WC gives Ti₂MoRu [Fm3̄m] a ΔH_f of -0.41 eV per atom.